| Compound | Case | Theory | Remark | Cl 2p core-level binding energy shift relative to substitutional Cl on the O site in charge state +1 [eV] |
|---|---|---|---|---|
| monoclinic zirconium dioxide | Cl dopant on an O site, charge +3, on the O site with 3 Zr at 2.05 to 2.16 Å, atom: Cl with 2 O at 1.80 to 2.10 Å and 5 Zr at 2.50 to 3.30 Å, part of the defect | PBEsol ΔSCF on r²SCAN geometries | such values missed their lab check, which had only other elements; metastable, as the same atoms form a lower defect | 2.09 |